With PBEsol, we obtain for a neutral Ba-site vacancy in BaMg₂MnSe₄ (space group P2₁/m) (32-atom simulation cell) (remark: doubtful: the moment doesn't fit the electron count, so bands are partly filled on this k-mesh) a total magnetic moment per cell of 1.331 Bohr magnetons and a largest atomic spin magnetic moment of 3.924 Bohr magnetons.
Calculations on a neutral Zn-site vacancy (site 3 of 7) in Zn₇S₄Te₃ (space group R3m) (42-atom simulation cell) with optPBE-vdW (remark: doubtful: the moment doesn't fit the electron count, so bands are partly filled on this k-mesh) yield a total magnetic moment per cell of 0.505 Bohr magnetons and a largest atomic spin magnetic moment of 0.085 Bohr magnetons.
Calculations on an In-on-Si substitution in Mg₃ZnSi₂O₈ (space group P-3m1) (1 of 6 replaced) with mTASK yield a total magnetic moment per cell of 1 Bohr magnetons and a largest atomic spin magnetic moment of 0.163 Bohr magnetons.
Calculations on a Ba-on-K substitution in FrKCl₂ (space group R-3m) (1 of 7 replaced) with AM05 (remark: doubtful: the moment doesn't fit the electron count, so bands are partly filled on this k-mesh) yield a total magnetic moment per cell of 0.749 Bohr magnetons and a largest atomic spin magnetic moment of 0.041 Bohr magnetons.